First-principles data

When the reaction O-Hf(C5H5)(NMe2)2* + H2S → O-Hf(C5H5)(NMe2)(SH)* + HNMe2 (co-reactant's ligand exchange; following O-H* + HfCp(NMe2)3 → O-Hf(C5H5)(NMe2)2* + HNMe2; the grafted Hf is bonded to one O of the surface) on alpha-cristobalite SiO2 (101) surface, single silanol coverage 4.9 /nm² (1.63 nm² surface cell) is calculated with HSE06-D3(BJ)//r2SCAN+rVV10 (remark: not checked against measurements), the adsorption energy before reaction (negative if bound) is -0.50 eV, the reaction energy (from the separated reactants to the separated products) is -0.32 eV, the reaction energy (from the separated reactants to the separated products, at the best site found) is -0.52 eV, the reaction energy (from the separated reactants to the adsorbed products, before desorption) is -0.69 eV and the desorption energy of the gaseous product is 0.37 eV.
When the etch step (*Ge)3GeCl + MeOH(g) → (*Ge)3Ge(OCH3) + HCl(g) (MeOH replacing Cl) on Cl-Ge(111) surface with each top Ge atom singly terminated (1.25 nm² surface cell) is calculated with HSE06-D3(BJ)//r2SCAN+rVV10 with a CCSD(T) cluster correction (remark: not checked against measurements), the adsorption energy before reaction (negative if bound) is -0.19 eV, the reaction energy (from the separated reactants to the separated products) is 0.40 eV, the reaction energy (from the separated reactants to the adsorbed products, before desorption) is 0.22 eV and the desorption energy of the gaseous product is 0.18 eV.
When the reaction P(SiH3)3(g) + Cl* → P(SiH3)2* + SiH3Cl(g) (exchange with a surface group; the two bonds swap partners) at a surface Si atom on chlorine-covered silicon (110) surface (1.25 nm² surface cell) is calculated with HSE06-D3(BJ)//r2SCAN+rVV10 (remark: not checked against measurements; includes the strain of a crowded layer), the adsorption energy before reaction (negative if bound) is -0.50 eV, the reaction energy (from the separated reactants to the separated products) is 0.42 eV, the reaction energy (from the separated reactants to the adsorbed products, before desorption) is 0.15 eV and the desorption energy of the gaseous product is 0.27 eV.
When the reaction O-H* + SiH2(NHtBu)2 → O-SiH2(NHtBu)* + tBuNH2 (first ligand exchange) on hydroxylated (0001) surface of α-Al2O3 with a bridging OH density of 15.3 nm⁻² (1.37 nm² surface cell) is calculated with r2SCAN+rVV10 (remark: not checked against measurements), the adsorption energy before reaction (negative if bound) is -1.09 eV, the reaction energy (from the separated reactants to the separated products) is -0.72 eV, the reaction energy (from the separated reactants to the separated products, at the best site found) is -1.05 eV, the reaction energy (from the separated reactants to the adsorbed products, before desorption) is -1.33 eV and the desorption energy of the gaseous product is 0.61 eV.
We ran HSE06-D3(BJ)//r2SCAN+rVV10 with a CCSD(T) cluster correction on the etch step (*N)3Si(OH) + H2O(g) → (*N)2Si(OH)2 + *NH (H2O breaking the Si-N back bond) on (10-10)-oriented β-Si3N4 covered by NH2 and NH species at respective areal densities of 4.5 and 4.5 per nm² (1.32 nm² surface cell) (remark: not checked against measurements) and found that its adsorption energy before reaction (negative if bound) is -0.59 eV.
When the etch step CH3Cl(g) → CH3 (on 1 O) + Cl (on 2 Zn) (CH3Cl breaking its C-Cl bond) on bare amorphous InGaZnO4 (1.16 nm² cell) is calculated with RPBE//r2SCAN+rVV10 (remark: not checked against measurements; one patch of a glass that a learned potential made), the adsorption energy before reaction (negative if bound) is -0.30 eV and the reaction energy (from the separated reactants to the product) is -1.41 eV.
We ran r2SCAN+rVV10 on the etch step (*Ge)(*Si)SiCl2 + HCl(g) → (*Ge)SiCl3 + *SiH (HCl breaking the Si-Si back bond; once the site has reacted with 1 Cl2) on (100)-(2×1) Si0.5Ge0.5 with one Cl on each dimer atom (1.22 nm² surface cell) (remark: not checked against measurements; includes the strain of a crowded layer; one random arrangement of the alloy) and found that its adsorption energy before reaction (negative if bound) is -0.17 eV and its reaction energy (from the separated reactants to the product) is -1.13 eV.
We ran RPBE//r2SCAN+rVV10 on the reaction HfCl4 → HfCl3* + Cl* (dissociative adsorption) on bare anatase TiO2(101) (1.16 nm² cell) (remark: not checked against measurements) and found that its adsorption energy before reaction (negative if bound) is -0.19 eV, its reaction energy (from the separated reactants to the product) is -0.03 eV and its reaction energy (from the separated reactants to the product, at the best site found) is 0.04 eV.
When the reaction NH2N(CH3)2(g) → NH2* + N(CH3)2* (dissociative adsorption; NH2 goes to the N atom and N(CH3)2 to the Ga atom) at two top atoms that surface each other across a trough (bare Ga and bare N) on clean GaN (10-10) (1.32 nm² surface cell) is calculated with r2SCAN+rVV10 (remark: not checked against measurements), the adsorption energy before reaction (negative if bound) is -2.32 eV and the reaction energy (from the separated reactants to the product) is -1.59 eV.
We ran RPBE//r2SCAN+rVV10 on the ligand transfer F* + B(CH3)3 → CH3* + BF(CH3)2, which hands CH3 to a top Hf atom (originally bonded to 5 F and 3 O) on fluorinated monoclinic HfO2(-111) surface at a F coverage of 18.3 nm⁻² (1.31 nm² surface cell) (remark: not checked against measurements; the starting site has a lower form; the surface is metastable, as it has a lower form) and found that its adsorption energy before reaction (negative if bound) is 0.29 eV, its reaction energy (from the separated reactants to the separated products) is 0.88 eV, its reaction energy (from the separated reactants to the adsorbed products, before desorption) is 1.64 eV and its desorption energy of the gaseous product is -0.77 eV.
We ran RPBE//r2SCAN+rVV10 on the reaction N-AlMe(OiPr)* + NH2 → N-Al(OiPr)(CH2)* + NH3 (hydrogen abstraction by a radical; following N-H* + AlMe2(OiPr) → N-AlMe(OiPr)* + CH4; the grafted Al is bonded to one N and one NH2 of the surface) on AlN(10-10), with one NH2 on each top Al and one H on each top N (0.93 nm² cell) (remark: not checked against measurements; no other adsorption site was searched) and found that its adsorption energy before reaction (negative if bound) is 0.00 eV.